Computed values

Cu (space group Fm3̄m) by EAM (force field) => longitudinal speed of sound in a polycrystal 4.753 km/s, transverse speed of sound in a polycrystal 2.317 km/s, elastic Debye temperature 340.3 K [expt.: longitudinal speed of sound 4700 m/s (typical value), transverse speed of sound 2260 m/s (mean value), Debye temperature 344 K (fcc)]
MgNi₂Al (space group Fm3̄m) by PBEsol => longitudinal speed of sound in a polycrystal 6.125 km/s, transverse speed of sound in a polycrystal 3.182 km/s, elastic Debye temperature 456.8 K